Calculated properties

[HSE06 on r²SCAN+rVV10 geometries] free-standing HfO2 slab (parent phase: tetragonal P42/nmc, orientation: (001), cation layers: 6), indices for (a, b, c) = (3.6, 3.6, 5.2) Å, 2 H2O(ads) per 25 Å² on each side (remark: not checked against measurements; the film left that phase as it relaxed, and what it became depends on the search): slab energy in excess of the bulk crystal and free H2O at 0 K, divided by the total area of both surfaces = -0.452 J/m^2, E − E_ref (ref.: bulk monoclinic P21/c with isolated H2O at 0 K) = 35.2 meV per cation